Within r2SCAN, Hf2Co3Si in P63/mmc is found to have a resistivity–mean free path product along the worst axis of 21.7 ×10⁻¹⁶ Ω m².
Within r2SCAN+rVV10, La6Sb2PTe3 in C2/m is found to have a resistivity–mean free path product along the worst axis of 43.1 ×10⁻¹⁶ Ω m².
Y5Zn2Sb in No. 140 was studied in r2SCAN, where its resistivity–mean free path product along the worst axis equals 41.1 ×10⁻¹⁶ Ω m².
Within r2SCAN, CaPt2Sn4 in Pnma is found to have a resistivity–mean free path product along the worst axis of 30.4 ×10⁻¹⁶ Ω m².
Zr2RuAg in No. 123 was studied in r2SCAN, where its resistivity–mean free path product along the worst axis equals 15.0 ×10⁻¹⁶ Ω m².
Within r2SCAN, SrNi2Al9 in No. 141 is found to have a resistivity–mean free path product along the worst axis of 27.2 ×10⁻¹⁶ Ω m².
Within r2SCAN, Sr2Mg12In7 in P-3 is found to have a resistivity–mean free path product along the worst axis of 29.5 ×10⁻¹⁶ Ω m².
Within r2SCAN, ScGa2 in No. 141 is found to have a resistivity–mean free path product along the worst axis of 27.8 ×10⁻¹⁶ Ω m².